Ge2SiN4 (Pm, no. 6) (under +1.2% shear between [001] and [010]) was studied in DFT (PBEsol) (remark: doubtful), where its harmonic mean of the directional hole effective masses equals 5.413 m_0.

Within MS2, ordered In0.25Ga0.75P (R3m, no. 160) is found to have a harmonic mean of the directional hole effective masses of 0.279 m_0.

wurtzite AlN (12 GPa) was studied in PBE+D3(BJ), where its harmonic mean of the directional hole effective masses equals 0.679 m_0.

Within DFT (PBE), double perovskite Cs2KInF6 (under +1.5% shear between [110] and [001]) (remark: doubtful) is found to have a harmonic mean of the directional hole effective masses of 6.934 m_0.

Within DFT (PBEsol), Gd2O2Te (I4/mmm, no. 139) is found to have a harmonic mean of the directional hole effective masses of 0.412 m_0 and a largest local magnetic moment (spin contribution) of 6.772 Bohr magnetons.

InGa2N3 (I-4m2, no. 119) (ε_[001] = +2%, uniaxial) was studied in DFT-LDA, where its harmonic mean of the directional hole effective masses equals 0.207 m_0.

Within DFT (PBE), TiSi4C5 (R3m, no. 160) is found to have a harmonic mean of the directional hole effective masses of 0.791 m_0.

Be3ZnSSe3 (R3m, no. 160) was studied in DFT-LDA, where its harmonic mean of the directional hole effective masses equals 0.389 m_0.

Within rev-vdW-DF2, ordered GaSe0.75S0.25 (P3m1, no. 156) is found to have a harmonic mean of the directional hole effective masses of 0.237 m_0.

ordered GaP0.875Sb0.125 (Cm, no. 8) (under uniaxial strain of +4.5% in the [010] direction, other dimensions fixed) was studied in DFT (PBE) (remark: doubtful: the gap is so narrow that the bands may be inverted), where its harmonic mean of the directional hole effective masses equals 0.206 m_0.

Within DFT-LDA, SrO (P4/nmm, no. 129) (remark: doubtful) is found to have a harmonic mean of the directional hole effective masses of 1.489 m_0.

GaAl2N3 (Cm, no. 8) was studied in GLLB-SC, where its harmonic mean of the directional hole effective masses equals 0.700 m_0.

Within DFT (PBE), ordered Cs0.6Rb0.4Br0.4I0.6 (I4/mmm, no. 139) (ε_[001] = +0.8%, uniaxial) is found to have a harmonic mean of the directional hole effective masses of 1.157 m_0, a strain-induced change in total energy of 0.300 meV atom⁻¹ and a uniaxial stress (tension positive) of 0.232 GPa.

Within DFT (PBE), Hf2N2O (Cm, no. 8) is found to have a harmonic mean of the directional hole effective masses of 1.278 m_0.

As measured, unstrained ZnS (phase not stated) has a hole mass of 0.57 m_e (weighted average). 10H-ZnS (P63mc) (+1.6% biaxial strain in the (0001) plane) was studied in DFT (PBE), where its harmonic mean of the directional hole effective masses equals 0.375 m_0, its strain-induced change in total energy equals 4.219 meV atom⁻¹ and its mean in-plane normal stress in the tension-positive convention equals 2.211 GPa.

ordered K0.5Rb0.5H (P4/mmm, no. 123) was studied in r2SCAN meta-GGA, where its harmonic mean of the directional hole effective masses equals 0.531 m_0, its Hill shear modulus equals 11.46 GPa, its VRH-averaged elastic modulus E equals 27.84 GPa, its single-crystal elastic constant C11 equals 54.85 GPa and its single-crystal elastic constant C12 equals -3.23 GPa.

In the lab, unstrained SiC (3C, F-43m) shows a hole mass of 0.45 m_e. 3C-SiC (F-43m) (+0.5% biaxial strain in the (001) plane) was studied in PBEsol+D3, where its harmonic mean of the directional hole effective masses equals 0.592 m_0, its strain-induced change in total energy equals 0.707 meV atom⁻¹ and its mean in-plane normal stress in the tension-positive convention equals 2.145 GPa.

Al3PAs2 (P3m1) was studied in AM05, where its harmonic mean of the directional hole effective masses equals 0.267 m_0.

GaAlNP (Pmc21, no. 26) was studied in DFT (PBE), where its harmonic mean of the directional hole effective masses equals 0.404 m_0.

Within DFT (PBEsol), ordered ZrCoP0.5Sb0.5 (R3m, no. 160) (remark: doubtful) is found to have a harmonic mean of the directional hole effective masses of 1.154 m_0.

Within DFT (PBEsol), a two-dimensional (2D) nanosheet of WSeTe (-2% in-plane biaxial strain) is found to have a harmonic mean of the directional hole effective masses of 0.610 m_0, a strain-induced change in total energy of 12.00 meV atom⁻¹ and a mean in-plane 2D stress (positive = tensile) of -2.932 N/m.

WMo3Te8 (Pmm2) (-1.6% biaxial strain in the (010) plane) was studied in TASK, where its harmonic mean of the directional hole effective masses equals 0.674 m_0.

Ta2O5 (Cmmm, no. 65) (+2% equibiaxial strain in (100)) was studied in DFT (PBE) (remark: doubtful), where its harmonic mean of the directional hole effective masses equals 2.365 m_0.

Within DFT (PBE), ZrGeO4 (Cmmm, no. 65) is found to have a harmonic mean of the directional hole effective masses of 1.784 m_0.